Task: estimate the rev-vdW-DF2//r2SCAN+rVV10 result for the reaction Zn-O-H* + AlMe3 → Zn-O-AlMe2* + CH4 (next cycle's ligand exchange; following O-H* + ZnMe2 → O-ZnMe* + CH4 and then O-ZnMe* + H2O → O-Zn(OH)* + CH4; the grafted Zn is bonded to one O and one OH of the surface) on (101) face of α-cristobalite (SiO₂) bearing 4.9 single silanols (≡Si–OH) per square nanometre (simulation cell of area 1.63 nm²) (remark: r2SCAN+rVV10 missed its lab check on barriers).
Answer: activation barrier (from the adsorbed state) 1.09 eV, transition-state energy (relative to the separated reactants) -0.56 eV and reverse barrier (from the adsorbed products) 1.34 eV

Task: estimate the HSE06-D3(BJ)//r2SCAN+rVV10 with a ωB97M-V cluster correction result for the reaction Si(SiH3)4(g) → Si(SiH3)3* + SiH3* (dissociative adsorption) at two bonded surface atoms (bare Si and bare Si) on otherwise H-covered Si(110) (1.25 nm² cell) (remark: r2SCAN+rVV10 missed its lab check on barriers).
Answer: activation barrier (from the adsorbed state) 0.86 eV, transition-state energy (relative to the separated reactants) 0.04 eV, reverse barrier 2.59 eV and overall barrier (largest rise from any state to a later one) 0.86 eV

Q: What does r2SCAN+rVV10 give for the reaction SiH2Cl* → SiH2* + Cl* (decomposition of an adsorbed fragment; the group's Cl moves to a surface Ge atom that is bonded to its site, and its Si atom bonds to a surface Ge atom that is bonded to its site) at neighbouring atoms of two dimers in one row (Ge-SiH2Cl and Ge-Cl) on Ge(001) 2×1 surface without co-adsorbates (surface supercell of 2.56 nm²) (remark: this method missed its lab check on barriers; the reference surface relaxed to a lower form)?
A: The activation barrier is 0.77 eV.

Q: What does r2SCAN+rVV10 give for the reaction I* + H* → HI(g) (recombinative desorption) at two bonded surface atoms (Si-I and Ge-H) on otherwise hydrogen-covered (110) surface of silicon (simulation cell of area 1.25 nm²) (remark: this method missed its lab check on barriers; the saddle may be that of another motion)?
A: The activation barrier is 2.46 eV, the reverse barrier (from the adsorbed products) is 0.05 eV and the overall barrier (largest rise from any state to a later one, desorption included) is 2.73 eV.

Task: estimate the ωB97M-V//r2SCAN+rVV10 result for the reaction SiH3(g) + H* → SiH4(g) (abstraction by a radical) at a surface Si atom on H-covered 3C-SiC(001)-2×1 (1.52 nm² cell) (remark: r2SCAN+rVV10 missed its lab check on barriers; a barrierless path may exist).
Answer: activation barrier (from the adsorbed state) 0.36 eV, transition-state energy (relative to the separated reactants) 0.08 eV, reverse barrier (from the adsorbed products) 0.47 eV and overall barrier (largest rise from any state to a later one, desorption included) 0.36 eV

Task: estimate the rev-vdW-DF2//r2SCAN+rVV10 result for the reaction O-H* + AlMe2(OiPr) → O-AlMe(OiPr)* + CH4 (first ligand exchange) on hydroxylated wurtzite ZnO(10-10), with 3.0 terminal OH, 3.0 bridging OH and 3.0 H2O per nm² (1.34 nm² cell) (remark: r2SCAN+rVV10 missed its lab check on barriers).
Answer: activation barrier (from the adsorbed state) 0.76 eV, transition-state energy (relative to the separated reactants) -1.07 eV and reverse barrier (from the adsorbed products) 0.85 eV

Q: What does r2SCAN+rVV10 give for the etch step (*N)Si(OH)3 + H2O(g) + H2O(g) → *NH + H2O(g) + Si(OH)4(g) (H2O breaking the last Si-N back bond, with a second H2O as the proton's relay; once the site has reacted with 2 H2O) on β-Si3N4(0001) with 6.0 NH2 and 6.0 NH per nm² (1.50 nm² cell) (remark: this method missed its lab check on barriers)?
A: The activation barrier (from the adsorbed state) is 1.83 eV, the transition-state energy (relative to the separated reactants) is 0.51 eV and the reverse barrier (from the adsorbed products) is 2.15 eV.

Q: What does RPBE//r2SCAN+rVV10 give for the ligand transfer O* + MoF6 → O-MoF5* + F*, which hands F to a top Al atom (originally bonded to 3 O) on bare a-Al₂O₃ (cell area 1.11 nm²) (remark: not checked against measurements; a higher saddle may lie on the way; a ligand has nearly transferred in the adsorbed state; one patch of a glass that a learned potential made)?
A: The activation barrier (from the adsorbed state) is 0.01 eV.

Task: estimate the ωB97M-V//r2SCAN+rVV10 result for the reaction O-H* + SiH3(NiPr2) → O-SiH3* + HNiPr2 (first ligand exchange) on AlN(10-10), with one OH on each top Al and one H on each top N (0.93 nm² cell) (remark: r2SCAN+rVV10 missed its lab check on barriers; the saddle may be that of another motion).
Answer: activation barrier (from the adsorbed state) 0.65 eV, transition-state energy (relative to the separated reactants) -0.05 eV, reverse barrier (from the adsorbed products) 1.43 eV and overall barrier (largest rise from any state to a later one, desorption included) 0.69 eV